Simulation summary

DFT-r2SCAN predicts that the O-S pair (both atoms off-center substitutionals on Ir sites) in Ir [No. 225] (108-site cell, pair separation 5.41 Å (lattice sites 4.72 Å apart), no host neighbours in common, CN(O–Ir) = 3, CN(S–Ir) = 4) has a minimum S-Ir distance of 2.36 angstrom and an off-centre shift of sulfur relative to its lattice site of 0.60 angstrom.